{"compound": "Si vacancy near the interface of SiO2 on the (1-100) face of 4H-SiC", "system": "2.1 Å into the 4H-SiC from interface 2, at a site bonded to 4 C", "method": "DFT-HSE06", "remark": "one site in one model; the defect moves or rebonds away from this site; includes a wider rearrangement of the stack; this method missed its lab check", "vertical level above valence band of 4H-SiC (charge +1 to 0) [eV]": 2.91, "relaxation energy after the vertical transition (charge +1 to 0) [eV]": 0.43, "vertical level above valence band of 4H-SiC (charge 0 to +1) [eV]": 1.78, "relaxation energy after the vertical transition (charge 0 to +1) [eV]": 0.71, "mass-weighted displacement ΔQ between the charge states (+1/0) [amu^½ Å]": 1.2}